MoBa₂O₄ (space group I4/mmm), neutral B interstitial defect (Bᵢ), 35-atom cell, from the pure elements by BLYP (remark: doubtful: it includes the strain energy of another functional's geometry) => E_form 7.2 eV
LaLuO₂ (space group R3̄m), neutral O vacancy (V_O), 28-atom cell, from the pure elements by r2SCAN => E_form 6.7 eV
Cu₂MgSiS₂Se₂ (space group C2), neutral Mg interstitial (Mgᵢ), 32-atom cell, from the pure elements by PET-OMat-S (machine-learned potential) => E_form 1.0 eV
Ga3Al2B3P8 (space group P222), neutral O interstitial, 32-atom cell, from the pure elements by PBEsol => E_form -2.1 eV
InGa5P3As3 (space group Pmm2), neutral Ga vacancy (next to 3 As and 1 P), 24-atom cell, from the pure elements by PBEsol (remark: doubtful) => E_form 3.4 eV
CoMgK₂H₆ (space group P3̄), neutral H vacancy (V_H), 30-atom cell, from the pure elements by PET-OMat-S (machine-learned potential) => E_form 0.4 eV
Ti₃Hf₃Ge₂Si (space group P31m), neutral Ti vacancy (V_Ti), 27-atom cell, from the pure elements by mBEEF (remark: doubtful: it includes the strain energy of another functional's geometry) => E_form 3.2 eV
Zn₁₁AuSr (space group P1̄), neutral Zn vacancy (V_Zn) (next to 1 Au, 1 Sr and 12 Zn), 26-atom cell, from the pure elements by HSE06 (remark: doubtful: it includes the strain energy of another functional's geometry) => E_form 0.8 eV
Cu₂Pt₇ (space group P3̄1m), neutral Cu vacancy (V_Cu), 27-atom cell, Pt-rich by r²SCAN+SOC (remark: doubtful: it includes the strain energy of another functional's geometry) => E_form 0.8 eV
InBa₃Sb₂O₉ (space group P3̄m1), neutral Sb vacancy (V_Sb), 45-atom cell, from the pure elements by r2SCAN (remark: doubtful) => E_form 5.4 eV
Cu₃AgSr₂Sb₄ (space group P4̄m2), neutral Cu vacancy (V_Cu) (5-fold site), 30-atom cell, from the pure elements by SevenNet-l3i5 (machine-learned potential) => E_form 0.0 eV
AlIn₃As₂Sb₂ (space group P1), neutral Sb vacancy (V_Sb) (next to 1 Al and 3 In), 32-atom cell, from the pure elements by MACE-MPA-0 (machine-learned potential) => E_form 1.8 eV
Y₄AsPSe₂ (space group P2/m), neutral P vacancy (V_P), 32-atom cell, from the pure elements by PET-OMat-S (machine-learned potential) => E_form 4.1 eV
ZrTa2NbN4 (space group P-6m2), neutral Nb vacancy, 32-atom cell, from the pure elements by r2SCAN => E_form 2.4 eV
Mg4YPt2 (space group P42/mnm), neutral Mg-on-Y antisite, 28-atom cell, from the pure elements by mBEEF (remark: doubtful: it includes the strain energy of another functional's geometry) => E_form 1.5 eV
K2BaCuN6O12 (space group Fmmm), neutral K vacancy, 44-atom cell, from the pure elements by r²SCAN+D3(BJ) (remark: doubtful: it includes the strain energy of another functional's geometry) => E_form 3.7 eV
Mo₂ZnMgN₄ (space group P3̄m1), neutral Mo vacancy (V_Mo), 32-atom cell, from the pure elements by BLYP (remark: doubtful: it includes the strain energy of another functional's geometry) => E_form 5.9 eV
HgCdSSe (space group Cm), neutral Se vacancy (V_Se) (next to 1 Cd and 3 Hg), 32-atom cell, from the pure elements by HSE06 (remark: doubtful: it includes the strain energy of another functional's geometry) => E_form 1.7 eV
InAuSb (space group F4̄3m), neutral Sb-on-Au antisite defect (Sb_Au), 48-atom cell, from the pure elements by PBEsol (remark: doubtful) => E_form 0.8 eV
HfTi3CrC5 (space group R3m), neutral Hf-on-Cr antisite, 40-atom cell, from the pure elements by PBEsol => E_form -1.5 eV
Ge₅Si₂C (space group Cmm2), neutral Ge interstitial (Geᵢ), 32-atom cell, from the pure elements by optPBE-vdW (remark: doubtful: it includes the strain energy of another functional's geometry) => E_form 2.3 eV
TaAl (space group P63/mmc), neutral Ta interstitial, 36-atom cell, Ta-rich by PET-OMAD-S (machine-learned potential) => E_form 3.8 eV
RbCsH₂ (space group P4/mmm), neutral Rb-on-Cs antisite defect (Rb_Cs), 32-atom cell, from the pure elements by PBEsol => E_form 0.1 eV
PtBi2 (space group P-3m1), neutral O interstitial, 27-atom cell, Bi-rich by MACE-MPA-0 (machine-learned potential) (remark: doubtful: it relaxed to a cell whose proportions differ from the given one's by over 8%) => E_form -0.9 eV